Computed values

A Ga atom (bonded to 5 O at 1.85 to 2.11 Å) in amorphous gallium zinc oxide with an atomic Ga:Zn ratio of 2:1 (quenched structure 5, no defects) was studied in r2SCAN with semicore states (remark: such values missed their lab check; a learned potential made the glass), where its quadrupole coupling C_Q of ⁷¹Ga equals -22.8 MHz.

A Ga atom (bonded to 4 O; to 5 O without the defect; 2.50 Å from the defect) at interstitial H (charge +1; as a hydroxyl; nearest metals Ga at 2.5 Å, Ga at 2.5 Å, In at 2.8 Å, In at 2.8 Å and Ga at 3.2 Å) in InGaZnO₄ (amorphous) was studied in r2SCAN meta-GGA (remark: such values missed their lab check; a learned potential made the glass; includes a lasting rearrangement of the glass), where its quadrupole coupling C_Q of ⁷¹Ga equals -14.9 MHz and its field-gradient asymmetry η equals 0.81.

A Ga atom (bonded to 5 O; 2.66 Å from the defect) at an O vacancy holding two H (charge +2; as one H on metal and a hydroxyl; the missing O was bonded to 2 In and 2 Ga; nearest metals Ga at 1.7 Å, In at 2.3 Å, In at 2.4 Å, Ga at 2.6 Å and In at 3.5 Å) in In-Ga-Zn oxide (amorphous, 3:2:1 metal atomic ratio) was studied in HSE06 on r2SCAN geometries (remark: such values missed their lab check; a learned potential made the glass), where its quadrupole coupling C_Q of ⁷¹Ga equals -19.1 MHz.

Within LAK on r2SCAN geometries, a Ga atom (bonded to 4 O at 1.85 to 1.86 Å) in In-Ga-Zn oxide (amorphous, 1:4:1 metal atomic ratio) (quenched structure 8, no defects) (remark: such values missed their lab check; a learned potential made the glass) is found to have a quadrupole coupling C_Q of ⁷¹Ga of -11.7 MHz.